Simulation summary

According to r²SCAN+rVV10 with HSE06 band edges, SnSe2 on Bi2Te3 (remark: this method failed a lab check: barrier for holes) has a hole barrier from the lower sheet into the upper of 0.772 eV.